DFT results

Within PBE0-D3(BJ)/SMD//B3LYP-D4, the aqueous cleavage of the Si-O bond of Si(CH3)-O at a corner of the cage Si4O6, whose other corners bear H (a cluster model of a low-k organosilicate) by H3PO4 (3 further explicit waters, etchant at 1 mol/L, associative path) (remark: this method missed its lab check; the change with temperature is unreliable) is found to have a base-10 logarithm of the per-bond Eyring rate in s⁻¹ at 80 °C and an etchant concentration of 1 mol L⁻¹ of 1.1 and a base-10 logarithm of the per-bond Eyring rate in s⁻¹ at 160 °C and an etchant concentration of 1 mol L⁻¹ of 1.2. Within r²SCAN ΔSCF, C_{O}-Cl_{O} in α-aluminum(III) oxide (charge +1, atom: Al with 3 O at 1.74 to 1.80 Å, 1 C at 2.03 Å and 1 Cl at 2.16 Å, 2.0 Å from the defect) (remark: such values missed their lab check, which had only other elements) is found to have an Al 2p core-level shift relative to the perfect crystal of 0.00 eV, an Al 2p BE shift due to initial-state effects, relative to the perfect lattice of 0.22 eV and a screening contribution to the Al 2p binding-energy shift with respect to the pristine crystal of -0.22 eV. Within DD-PBE0 on HSE06 geometries, Al_{Ti}-V_{O} in anatase titanium(IV) oxide (charge +2, spin 1/2, about C1 symmetry, nucleus: Al with 5 O at 1.77 to 1.86 Å, part of the defect, 5.69 Å from the atom with the most spin) (remark: the defect's images may have set the spin's place) is found to have a ²⁷Al quadrupolar coupling constant of 7.29 MHz and a site spin magnetisation (Voronoi-cell integration) of 0.000 electrons. Mo(110) with adsorbed MoO2Br2 was studied in detailed balance with unit sticking on rev-vdW-DF2 (remark: this method missed its lab check on binding energies), where its log10 of the rate constant for desorption in s⁻¹ at 200 °C equals -39.0, its log10 of the rate constant for desorption in s⁻¹ at 300 °C equals -29.1 and its log10 of the rate constant for desorption in s⁻¹ at 400 °C equals -22.1. Within HSE06-D3(BJ)//r²SCAN+rVV10, the etch step (*O)2SiF2 + H2S(g) → (*O)SiF2(SH) + *OH (H2S breaking the Si-O back bond; once the site has reacted with 1 HF) on α-cristobalite SiO2(101) slab terminated by 4.9 single Si–OH groups per nm² of surface (1.63 nm² cell) (remark: not checked against measurements) is found to have a pre-reaction adsorption energy (negative = favorable) of -0.51 eV, a reaction energy ΔEr (product relative to isolated reactants) of 0.40 eV and a reaction energy at the most favourable site found (product relative to separated reactants) of 0.23 eV. Within hybrid DFT (HSE06), an Al_{i} center in rhombohedral lithium metaniobate (R3c) (remark: a lower state may be missing; the guest may have taken a host atom's site; this method missed its lab check on levels) is found to have an emission linewidth at 300 K for hole capture by the +2 charge state of 0.61 eV. Within RPBE, Ge DB with Ge_2O backbonding near the Al2O3/Ge(001) interface (0.9 Å into the Ge from interface 1, the upper (001) face of Ge against Al2O3, total charge 0, reaction: Ge• + H2 → Ge-H + H) (remark: one path at one site in one model; the released atom ends up bonded, not free; not checked against measurements) is found to have an initial-state energy relative to the isolated neutral dangling bond and gas-phase H2 of 0.35 eV, an apparent reaction barrier measured from the isolated neutral dangling bond and gaseous H2 of 0.98 eV and a reaction energy for infinitely separated reactants and products of 1.76 eV. the gas-phase reaction CoCl3 → CoCl2 + Cl was studied in PBE0-D3(BJ), where its reaction enthalpy for bond cleavage at 298 K equals 187.7 kJ mol⁻¹ and its ΔS(298 K, 1 bar) for the reaction equals 112 J/(mol K).